Simulation summary

[DFT-r2SCAN] Ta4NbMo7 in I4/mmm: formation energy from the elements = -0.18 eV atom⁻¹
[MACE-MPA-0 (machine-learned potential)] ScBi5Ga2O2 in I4/mmm (remark: doubtful: the cell and its end members may not have kept one structure): mixing enthalpy with respect to Pm-3m Sc3GaO and Pm-3m Bi3GaO = -6.479 meV atom⁻¹
[DFT-r2SCAN] Mg4CoNiO6 in C2/m: cell volume per atom = 9.3 Å^3/atom
[B3LYP] La2InSbTe6 in Cm: calculated electronic band gap = 1.29 eV
[DFT-r2SCAN] NbAu3 in P4/nmm (remark: without LO-TO splitting): maximum zone-center phonon frequency (no LO-TO splitting) = 172 1/cm
[DFT-HSE06] Ni3Al in I4/mmm (remark: without LO-TO splitting): maximum zone-center phonon frequency (no LO-TO splitting) = 333 1/cm
[DFT-r2SCAN] Y2HfN2 in C2/m: electronic DOS in a window of about ±0.4 eV centered on the Fermi energy = 0.560 states/eV per atom
[DFT-r2SCAN] Sc2InTe in R3m: formation energy from the elements = -0.75 eV atom⁻¹
[DFT-r2SCAN] Al3BN2Sb2 in P3m1: formation energy from the elements = -0.35 eV atom⁻¹
[DFT-PBEsol] Ga4Al2PSb5 in P3m1: minimum optical phonon frequency ω_min at the Γ point (imaginary modes negative) = 30.27 1/cm
[DFT-PBEsol] K3Ta2AsO9 in P-3m1: total (electronic + ionic) dielectric constant = 41.6
[sX-LDA] LiCuAl2Se4 in I-42m (remark: doubtful): harmonic average of the effective mass of holes over crystal directions = 0.546 m_0